{"formula": "a-HfO₂ with a surface OH coverage of 6.7 per nm²", "case": "reaction C2H5S* + H2O → EtSH + OH* at a full inhibitor layer of ethanethiol (bound by EtSH + OH* → C2H5S* + H2O; 3.3 per nm²), simulation cell cross-section 1.19 nm²", "xc": "rev-vdW-DF2//r²SCAN+rVV10", "remark": "r2SCAN+rVV10 missed its lab check on layers' densities and losses; one patch of a glass that a learned potential made; the reference surface relaxed to a lower form", "adsorbed-product state energy with respect to the isolated reactants [eV]": -0.55, "reaction energy including product desorption, relative to the separated reactants [eV]": 0.03, "desorption energy E_des of the gas-phase product [eV]": 0.58}